Computed values

With DFT (r2SCAN), we obtain for SnGeSi₄ in Imm2, #44 a hole effective mass (harmonic mean over directions) of 0.167 m₀.
With r2SCAN+rVV10, we obtain for Pb₂ZnO₂Br₂ in C2/m, #12 a hole effective mass (harmonic mean over directions) of 0.841 m₀.
Calculations on Ba₂CaBi₂ in P3̄m1, #164 with HISS yield a hole effective mass (harmonic mean over directions) of 0.222 m₀ and a mixing energy relative to Ba₃Bi₂ and Ca₃Bi₂ in the P3̄m1 structure of 68.51 meV atom⁻¹.
With DFT (r2SCAN), we obtain for Ba₂AlBiO₆ in Fm3̄m, #225 (remark: doubtful: the gap is so narrow that the bands may be inverted) a hole effective mass (harmonic mean over directions) of 1.006 m₀.
Calculations on AsPO₄ in Cmcm, #63 with r2SCAN+rVV10 yield a hole effective mass (harmonic mean over directions) of 0.725 m₀.
With rVV10, we obtain for RbTaSCl₄ in C2, #5 (remark: doubtful) a hole effective mass (harmonic mean over directions) of 3.260 m₀.
Calculations on CsTlIn₂Br₄ in P2/m, #10 with MS2 (remark: doubtful) yield a hole effective mass (harmonic mean over directions) of 1.360 m₀.
With BEEF-vdW, we obtain for In₂S₂Se in Imm2, #44 (remark: doubtful: the gap is so narrow that the bands may be inverted) a hole effective mass (harmonic mean over directions) of 1.110 m₀.
With DFT-PBEsol, we obtain for LaInF₆ in Fm3̄m, #225 (remark: doubtful) a hole effective mass (harmonic mean over directions) of 1.493 m₀.
Calculations on Tl₂LiYI₆ in Fm3̄m, #225 with LDA (VWN) (remark: doubtful) yield a hole effective mass (harmonic mean over directions) of 0.926 m₀.
Calculations on Sr₂Y₃ScO₈ in Pmn2₁, #31 with DFT (r2SCAN) yield a hole effective mass (harmonic mean over directions) of 2.684 m₀, a highest zone-center phonon frequency of the computed cell of 611.0 1/cm and a mixing energy relative to SrY₂O₄ and SrSc₂O₄ in the Pnma structure of 9.098 meV atom⁻¹.
With DFT (r2SCAN), we obtain for Cu₃TaSe₃Te in R3m, #160 a hole effective mass (harmonic mean over directions) of 0.546 m₀.